DFT results

Calculations on orthorhombic Er2PbSe4 [Pnma] with r²SCAN+rVV10 yield a mean Bader basin volume (Pb) of 25.1 Å³, a mean Bader basin volume (Er) of 15.6 Å³ and a mean Bader basin volume (Se) of 32.8 Å³.
With r²SCAN+rVV10 shifted to the HSE06 gap, we obtain for orthorhombic ScMnNaTe3 [Cmcm] a refractive index at 589 nm (along a) of 4.63, a refractive index at 589 nm (along b) of 3.30 and a refractive index at 589 nm (along c) of 4.26.